Simulation summary

scheelite VScO$_4$ | r²SCAN | highest polar longitudinal frequency: 914 cm-1
MoTaO$_4$ (Cmmm, No. 65) | r2SCAN+U | nearest neighbours (Ta–O): 1.95 Å | nearest neighbours (Mo–O): 2.11 Å
half-Heusler SnPdHf (F$\bar{4}$3m, No. 216) | r²SCAN | static dielectric constant: 21.3
HgCdTe2 (P-4m2) | r²SCAN | Frohlich mass (hole): 0.34 m_e | Frohlich mass (electron): 0.031 m_e
ordered Sn$_{0.5}$Ge$_{0.5}$O$_2$ (Cmmm, No. 65), at a temperature of 600 K | r²SCAN | cubic forces at classical thermal displacements percent of harmonic: 17 | four phonon percent of heat carrying phonons scattering: 8 | tunnelling percent of conductivity: 3
In$_2$ZnSeS$_3$ (P1, No. 1) | r²SCAN (remark: signs depend on the cell's orientation) | second-harmonic coefficient (d31): -0.77 pm/V | second-harmonic coefficient (d33): 0.63 pm/V | second-harmonic coefficient (d13): -0.59 pm/V | second-harmonic coefficient (d16): -0.56 pm/V
In$_2$IrBa (Cmcm, No. 63) | PBEsol+SOC | root mean square Fermi speed: 0.45 ×10⁶ m/s | coupling weighted logarithmic mean phonon energy: 8.8 meV | coupling weighted root mean square phonon energy: 11 meV | lambda times mean square phonon energy: 49 meV² | phonon energy below which half of lambda lies: 8.9 meV | highest phonon energy: 20 meV
ordered Ga$_{0.75}$Al$_{0.25}$P (I$\bar{4}$2m, No. 121), Al 2p core-level photoemission, reference: aluminium, in space group 225 | r²SCAN | binding energy from the valence band top: 72.55 eV | binding energy shift: -0.15 eV | initial state part of the shift: -0.91 eV | screening part of the shift: 0.77 eV